DFT results

At the PBEsol+D3(BJ) level, Ag2BiSbF8 (space group No. 139) (remark: doubtful: the cell and its end members may not have kept one structure) shows an energy of mixing from AgBiF4 and AgSbF4 in the P4/mmm structure of -0.165 meV/atom.